formula	symmetry	method	mass density [g/cm3]	density of states at the Fermi energy [per eV per atom]
rhombohedral LiCoNbSe4	R3m	PBEsol	6.26	0.58